Simulation summary

| Compound | Space group | Case | Theory | Remark | Surface energy [J/m²] |
|---|---|---|---|---|---|
| ZrCu₃(101̄0) surface | P6₃/mmc | 9.7 Å thin film | optB88-vdW | doubtful: it includes the strain energy of another functional's geometry | 1.8 |
| SrCo₂PAs(100) surface | I4mm | 7.6 Å thin film | MACE-MPA-0 (machine-learned potential) | - | 1.2 |